Simulation summary

Cs2TeI4 (I4/mmm)
functional: DFT-r2SCAN
harmonic mean of the directional hole effective masses: 4.454 m_0

orthorhombic NaSiGe5 (Cmc2_1)
functional: DFT-r2SCAN
remark: doubtful: the cell and its end members may not have kept one structure
energy of mixing ΔE_mix (reference states: NaSi6 and NaGe6, both in space group Cmcm): 12.64 meV atom⁻¹

rhombohedral Rb2InBiI6 (R3)
functional: DFT-PBEsol
theoretical density: 4.488 g cm⁻³
average distance from each atom to its closest neighbor: 3.214 Å
lattice constant a: 8.645 Å
unit cell dimension c: 21.55 Å
mean interatomic distance between rubidium and its 6 nearest neighbouring atoms: 3.742 Å

monoclinic BaAgBiTe3(010) (P2_1/m), film thickness 4.5 Å
functional: DFT-PBEsol
specific surface energy: 0.38 J/m^2

tetragonal Hf3Si2 (P4/mbm), niobium substituting for hafnium (NbHf) (6-fold site), dopant: Nb, 4.17%
functional: DFT-HSE06
density of states within about 0.4 eV of the Fermi energy: 0.490 states/eV per atom

rhombohedral Y4Ag2InGa(11-20) (R-3m), film thickness 7.7 Å
functional: r2SCAN+D3(BJ)-ATM
density of states within about 0.2 eV of the Fermi energy: 0.678 states/eV per atom

monoclinic Ga3AlN2As2(010) (Cm), film thickness 3.5 Å
functional: DFT (LDA)
IP: 5.43 eV

hexagonal Ta2CN(11-20) (P-6m2), film thickness 5.9 Å
functional: DFT-PBEsol
density of states within about 0.2 eV of the Fermi energy: 0.632 states/eV per atom